DFT results

crystal; space group; system; method; net moment [μB/atom]
Pt2PdFe3; P3m1; -; HSE; 1.81
Fe2PtAlC; P4/mmm; on the lattice of Fe2NiAlC; HSE; 1.00